Simulation summary

compound & space group & system & experimental value & method & remark & result \\
\hline
(11$\bar{2}$0) PbCdSeTe surface & No. 160 & 4.3 Å film & - & PBE & - & CBM depth below vacuum 3.50 eV \\
Mo$_2$SSe$_3$ & No. 31 & - & - & PET-MAD-S 1.6+D3(BJ) (machine-learned potential) & - & formation enthalpy -0.83 eV/atom \\
CdZn$_2$O$_3$ & No. 156 & neutral missing O atom (site 5 of 6), 48-atom cell & - & PBEsol & - & mean outward displacement of first-shell atoms from the defect site -0.130 Å; largest displacement magnitude among host-lattice atoms 0.327 Å \\
Ni (nickel) & - & substitutional Pt, 1 in 27 & - & PBE & - & unit cell dimension a 3.541 Å; mean distance between the dopant and its 12 nearest neighbours 2.541 Å; per-atom volume change ΔV/V$_0$ 2.092 % \\
(111) cubic cadmium fluoride surface & - & 6.3 Å film & CdF2 (fluorite, Fm-3m): electron affinity = 4 eV (single crystal, photoemission yield) & PBE & - & CBM depth below vacuum 5.09 eV \\
ZrZnP & P31m & S substituting for P (next to 3 Zn and 6 Zr), 1 in 9 & - & LDA & doubtful: it includes the strain energy of another functional's geometry & energy of substitution 0.45 eV \\
AuPt & P4/mmm & - & Au0.5Pt0.5 (alloy): band gap = 0 eV (metallic, no gap) & PBEsol & - & calculated band gap 0.00 eV \\
YBiV$_2$O$_8$ & No. 119 & - & - & PET-OMAD-S (machine-learned potential) & - & mean atomic volume 13.7 Å³/atom \\
Nb2VMoO6 & R3 & - & - & PBEsol & - & mean atomic volume 10.7 Å³/atom \\
MgZnSe2 & P3m1 & - & - & HSE06@PBE & - & calculated band gap 2.66 eV \\
(111) CaF2-type cobalt disilicide surface & - & 18.4 Å film & - & PBEsol & - & average distance from each atom to its closest neighbor 2.298 Å; geometric slab thickness excluding atomic radii 16.79 Å; shortest interatomic distance 2.278 Å \\
GaAl$_2$P$_2$As & No. 44 & - & - & PBEsol & - & calculated band gap 1.34 eV \\